Calculated properties

GGA-PBEsol gives Pd1 Ra1 Si1 (No. 198) a mean atomic volume of 25.3 Å³/atom.
HSE gives Ba1 La1 Li1 O6 W1 (No. 159) a calculated minimum direct band gap of 5.00 eV, a theoretical density of 6.69 g/cc and an E_compound − E_competing phases of 51 meV atom⁻¹.
r²SCAN predicts that Cu1 Pb2 Sn1 (No. 140) has a theoretical density of 9.93 g/cc, an E_compound − E_competing phases of 80 meV atom⁻¹, a cohesive energy per atom of 3.12 eV/atom and a DOS at the Fermi level of 0.40 per eV per atom.
HSE predicts that Ac2O3 (Ia-3) has a calculated band-gap energy of 3.98 eV.
r²SCAN gives YZrAsS (P4/nmm) a formation energy per atom of -1.75 eV/atom.
r²SCAN gives N3 W1 Y1 (No. 206) a formation energy per atom of -1.17 eV/atom.
r2SCAN+rVV10 predicts that NdTeF (P4/nmm) has a bulk modulus of 80 GPa.
HSE predicts that As8 In23 Mo1 Te24 (No. 8) has a calculated band-gap energy of 0.45 eV.
HSE predicts that Cs1 I5 Th2 (No. 57) has a calculated band-gap energy of 0.57 eV.
r²SCAN predicts that Tl2Ga2SeS3 (C2/c) has a formation energy per atom of -0.75 eV/atom.
r2SCAN+U gives Al3UMo4O20 (P-1) a mean atomic volume of 15.0 Å³/atom.
r²SCAN predicts that Na2In2Te3 (C2/m) has a bulk modulus of 21 GPa.
r2SCAN+rVV10 gives the As5 Ga4 In1(10-3) surface (No. 4) a surface energy per unit area of 0.71 J m⁻².
HSE gives Aurivillius-phase Bi2W2O9 (No. 60) a calculated band-gap energy of 3.58 eV. Measurements on Bi2W2O9 (aurivillius-like) find a band gap of 3.0 eV.
r2SCAN+rVV10 gives the Cd2 Ge1 N4 Sn1(210) surface (No. 7) a surface energy per unit area of 1.75 J m⁻².
r2SCAN+rVV10 gives Hg1 Na2 Po2 Sr2 Te1 (No. 166) a calculated band-gap energy of 1.36 eV.
HSE gives GdCuHg22Cd8S32 (P-42m) a calculated band-gap energy of 0.74 eV.
r²SCAN gives Ho3 Ni6 Si2 (No. 229) a formation energy per atom of -0.68 eV/atom.
G0W0 from r2SCAN predicts that GaGeH3CO3 (P-31c) has a calculated G₀W₀ quasiparticle band gap of 6.73 eV.
G0W0 from r2SCAN gives O3 Rb1 Ta1 (No. 160) (start: r²SCAN) a G0W0-corrected r2SCAN minimum direct band gap of 4.92 eV and a ΔE_g (direct minus fundamental, G0W0 from r²SCAN) of 0.68 eV.
r²SCAN predicts that Ir1 Pd3 Sb4 (No. 164) has a theoretical density of 10.17 g/cc, an E_compound − E_competing phases of 55 meV atom⁻¹, a cohesive energy per atom of 4.07 eV/atom and a DOS at the Fermi level of 0.44 per eV per atom.
r²SCAN gives Cu3Mg2TaO6 (C2/m) a mean atomic volume of 11.7 Å³/atom.
r2SCAN+U predicts that Ce1 O4 Pt2 (No. 88) has a theoretical density of 11.07 g/cc, an E_compound − E_competing phases of 42 meV atom⁻¹ and a DOS at the Fermi level of 0.85 per eV per atom.
the study of doping limits (r2SCAN, against HSE06's band edges) predicts that Ag2 Cd1 S4 Si1 (No. 7) has a p-type doping limit above the VBM of 0.45 eV, an n-type doping limit (E_CBM − E_F) of 0.90 eV and a doping limit (lesser of n-type and p-type) of 0.45 eV.
r²SCAN gives TmZrGa4 (Imm2) a bulk modulus of 101 GPa.
r²SCAN predicts that the Ir1 O4 Pd1(10-2) surface (No. 10) has an E_vac − E_F of 6.22 eV.
r²SCAN predicts that Nd2 O7 Si2 (No. 92) (remark: 4f moments left out) has a net magnetic moment μ of 0.00 μ_B/atom.
r²SCAN predicts that the H_{i} defect in C3 Sc2 Ti2 (No. 12) has a binding energy of a single interstitial H atom of 1.44 eV, a partial atomic volume of a single added H atom of -1.1 Å3 and a difference in total cell magnetic moment (with minus without one interstitial H atom) of -1.78 μB.
r²SCAN predicts that a neutral Al vacancy in TaNi13Pd2Al4 (C2/m) has a net magnetic moment of the vacancy supercell relative to the pristine supercell of 1.96 μB.
HSEsol predicts that Mg8Cd8Zn15PtTe32 (P-4) has a mean atomic volume of 30.6 Å³/atom.
the study of adsorption in HSE06+D4 (starting from r2SCAN's structures) gives the (010) surface of BaTiO3 (Amm2) an E_ads(H) from HSE06+D4 of 0.07 eV.
r²SCAN gives the (110) surface of Ba3Ru2O9 (Cmcm) an E_vac − E_F of 3.98 eV.